orthorhombic IrYGe (space group Pnma), (010) surface, 6.4 Å film by r²SCAN → density of states within about 0.2 eV of the Fermi level 0.509 states/eV per atom
monoclinic NiCo$_3$Cr$_{12}$Nb$_4$Ta$_4$ (space group C2/m) by GGA-PBEsol → volume 13.1 Å³ per atom
tetragonal AuCo$_2$Se$_4$ (space group I4$_1$/amd) by AM05 → density of states within about 0.4 eV of the Fermi level 0.518 states/eV per atom
TiNbO4 (space group Cm), neutral O vacancy (site 7 of 9), 36-atom cell by HSE (remark: doubtful: the average over energy may be far from the value at the Fermi level itself, and can even change the other way) → density of states within about 0.4 eV of the Fermi level 0.274 states/eV per atom